Calculated properties

TaCu<sub>3</sub>Te<sub>2</sub>Se<sub>2</sub> in Cmm2 was studied in HSE06+D3, where its atomic volume equals 23.0 A^3/atom. BeZnTe<sub>2</sub> in Pmn2<sub>1</sub> was studied in HSE, where its computed direct gap E<sub>g</sub>^dir equals 2.63 eV.